Simulation summary

| formula | symmetry | case | functional | work function [eV] |
|---|---|---|---|---|
| TiFeSi | Pnma | (010) surface, 7.7 Å film | PBEsol+SOC | 4.72 |